DFT results

transition-state theory on ωB97M-V//r2SCAN+rVV10 run on a-SiO2 in the dried state (surface concentration of free OH: 1.4/nm²) with Si sites that are strained and exposed, reaction Hf(NMe2)4 → HfC4H12N2* + C2H6N* + C2H6N* (Hf(NMe2)4 = tetrakis(dimethylamido)hafnium) at a full inhibitor layer of butanethiol (bound by BuSH → C4H9S* + H*; 0.7 per nm²), 1.45 nm² cell, gas at 10 Pa (remark: not checked against measurements; an unconfirmed saddle; one patch of a glass that a learned potential made; the slab has a lower form; with estimated vibrations) finished: base-10 logarithm of the unimolecular rate constant from the adsorbed state in s⁻¹ at 250 °C = 4.3